Calculated properties

GdLi2Au3 intermetallic [P4/mmm, tetragonal]
functional: PBEsol+U
density of states within about 0.2 eV of the Fermi level: 0.451 states/eV per atom
spin polarisation near the Fermi level: 15.09 %
largest spin moment on one atom: 7.188 μB

AsIrTe [Pca21, orthorhombic], under uniaxial strain of -0.75% in the [010] direction
functional: r²SCANh
onset of strong absorption (10 per μm): 2.449 eV
reflectance at 589 nm: 41.61 %
refractive index at 589 nm: 4.634
extinction coefficient at 589 nm: 0.062
refractive index at 193 nm: 1.999
extinction coefficient at 193 nm: 2.796

Co3CuNi4 [Cm]
functional: DFT (PBEsol)
volume: 10.5 Å³/atom

Mo3Se7TaTe [P3m1, trigonal]
functional: SG4
remark: doubtful: it includes the strain energy of another functional's geometry
formation energy: -0.69 eV/atom